Calculated properties

La4Zn2O [I4/mmm, no. 139]; MACE-MPA-0 (machine-learned potential); B_0: 57 GPa
In3SnPb2Sb3 [R3, no. 146]; MACE-MPA-0 (machine-learned potential); B_0: 27 GPa
KAuF6 [R-3, no. 148]; SevenNet-0+D3(BJ) (machine-learned potential); B_0: 18 GPa
Sr3Al2O6 [I4/mmm, no. 139]; rigid-ion Morse (force field); B_0: 120 GPa
Ti4IrZn [P4/mmm, no. 123]; HSE06; B_0: 155 GPa
MnPtNi2 [P4/mmm]; HSE06; B_0: 149 GPa
Cu2HgSnS3Te [Cm, no. 8]; PBEsol; B_0: 67 GPa
Ta2WSi2 [P4/mbm]; PET-OMAD-S (machine-learned potential); B_0: 222 GPa
Ta2AlC [R3m, no. 160]; PBEsol; B_0: 206 GPa [observed: Ta2AlC (MAX 211): bulk modulus 251 GPa (anvil cell compression)]
Ca2Co3Cu [R-3m, no. 166]; MACE-MPA-0 (machine-learned potential); B_0: 83 GPa
Hf2Rh6C [Fm-3m, no. 225]; PBEsol; B_0: 257 GPa
PbSi3 [Fmm2, no. 42]; PET-OMAD-S (machine-learned potential); B_0: 59 GPa
Au3CuAg2 [C2/m]; r2SCAN; B_0: 136 GPa
SrAgIBr5 [P1, no. 1]; PET-OMAD-S (machine-learned potential); B_0: 11 GPa
RbAlO2 [I-42d, no. 122]; MACE-MPA-0 (machine-learned potential); B_0: 70 GPa
anti-Ruddlesden-Popper Sr4Sb2O; r2SCAN; B_0: 45 GPa
Sn2Si2Ge [Cm]; SevenNet-0 (machine-learned potential); B_0: 54 GPa
MgCd3S2Te2 [Pm, no. 6]; PBEsol; B_0: 47 GPa
Mg2Ni3PdAl2 [I4mm]; PET-OMat-S (machine-learned potential); B_0: 112 GPa
In7P2AsSb4 [R3m, no. 160]; PET-OMAD-S (machine-learned potential); B_0: 47 GPa
IrAsTe [Pca2_1, no. 29]; PET-MAD-S 1.6 (machine-learned potential); B_0: 134 GPa
SrAg2SiS3Se [P1]; PBEsol; B_0: 51 GPa
Sc4Si3 [I-43d, no. 220]; PBEsol; B_0: 92 GPa
CaGa3Al4 [P4/mmm, no. 123]; PBEsol; B_0: 64 GPa
Hf3Pd [P4/mmm, no. 123]; PBEsol; B_0: 134 GPa
Mo2NbRu2Cu [P4mm, no. 99]; PBEsol; B_0: 247 GPa
AgCuIn2Se2S2 [P1, no. 1]; MACE-MPA-0 (machine-learned potential); B_0: 50 GPa
Pt2Ge2TeS [P2_1, no. 4]; PBEsol; B_0: 136 GPa
CsK3Au2Bi2 [Pm, no. 6]; PBEsol; B_0: 16 GPa
Ti2TaN3 [I4/mmm, no. 139]; PBEsol; B_0: 317 GPa
CsRb2ReO4 [I-4, no. 82]; HSE06; B_0: 28 GPa
HfZr2TiN4 [P-6m2]; PBEsol; B_0: 270 GPa